Computed values

| Formula | System | Method | Energy relative to the unstrained cell [meV/atom] | Mean in-plane stress, positive in tension [GPa] |
|---|---|---|---|---|
| 4H-SZn | +1.2% biaxial strain parallel to (0001) | SevenNet-0 (machine-learned potential) | 2.493 | 1.618 |